Simulation summary

Formula; Symmetry; System; Theory; Remark; Result
cesium copper tribromide; I4/mmm; neutral vacancy on the bromine sublattice (VBr) (site 2 of 2), 30-atom simulation cell; r²SCAN+D4; -; "net spin moment of the cell 1 μB; largest spin moment on one atom 0.315 μB"
Sc2La2Ge2N; I4/mmm; -; PET-OMat-S (machine-learned potential); -; lowest optical phonon at the zone centre (negative if imaginary) 83.93 cm⁻¹
Zr3SiN; Cmcm; -; DFT-PBEsol; without LO-TO splitting; top optical phonon 566 cm-1
Co2Pt7; Fmmm; -; DFT-HSE06; -; "density of states within about 0.2 eV of the Fermi level 0.462 states/eV per atom; spin polarisation near the Fermi level 2.70 %; largest spin moment on one atom 2.489 μB"
GaAuCa2 (010) surface; Amm2; film thickness 8.2 Å; DFT-r2SCAN; -; theoretical band gap 0.0 eV
Mo4N3; Imm2; oxygen atom occupying a nitrogen lattice site (ON) (site 2 of 2), 16.7% O doping; DFT-r2SCAN; -; "lattice constant a 2.857 Å; lattice constant b 7.118 Å; lattice constant c 7.532 Å; mean distance from the doped site to its 6 nearest neighbours 2.244 Å; change in volume per atom 0.848 %"
Ti3Zr2Hf2N7; R3m; lead atom occupying a titanium lattice site (PbTi) (site 3 of 3), 11.1% Pb doping; DFT (LDA); -; density of states within about 0.4 eV of the Fermi level 0.349 states/eV per atom
La4ZnAl2; R-3m; (10-11) surface, 13.4 Å film; PET-OMAD-S (machine-learned potential); -; surface energy 0.9 J/m2
AgBC4N4; P-43m; Cl substituting for N, 1 in 16; LAK; -; theoretical gap between filled and empty levels 1.472 eV
InAuTe2; Pbcn, orthorhombic; neutral tellurium-on-gold antisite defect, 32-atom host supercell, chemical potentials taken from the elemental phases; rVV10; doubtful; defect formation energy 0.6 eV
ZnIrLa (11-20) surface; P-6m2; film thickness 4.3 Å; r²SCAN+D3(BJ)-ATM+SOC; -; work function 3.0 eV
Ga5As3Sb2; I-4m2; -; DFT-PBEsol; -; volume 25 Å³/atom
SrMg2In9; P4/mmm; Au substituting for Mg, 1 in 8; PET-OMat-S (machine-learned potential); -; substitution energy 0.1 eV
Au6NiMg; P4/mmm; copper atom occupying a nickel lattice site (CuNi), sublattice concentration 1/4; DFT-HSE06; -; substitution energy -0.7 eV
GaRh5Sc2B2; P4/mbm; neutral boron antisite on the gallium site (BGa), 40-atom simulation cell; DFT-HSE06; -; density of states within about 0.4 eV of the Fermi level 0.217 states/eV per atom
Bi5Sb7; Cm; neutral antimony antisite on the bismuth site (SbBi) (site 1 of 3), Bi-rich environment, 36 atoms per supercell; SevenNet-0+D3(BJ) (machine-learned potential); -; defect formation energy 0.0 eV